At the HSE level, hexagonal MnGa2Sn6 [No. 189] (remark: not the ground state; without LO-TO splitting) shows a highest-frequency Γ mode without LO–TO splitting of 160 cm⁻¹. At the QSGW level, tetragonal NaBaSF [No. 129] shows a computed direct band gap of 5.933 eV. According to AM05, hexagonal TaNbInC [No. 187] has a computed energy band gap of 0.00 eV. At the HSE level, MgZnS2 [P3m1] (-1.2% biaxial strain in the (0001) plane) shows a computed energy band gap of 3.74 eV.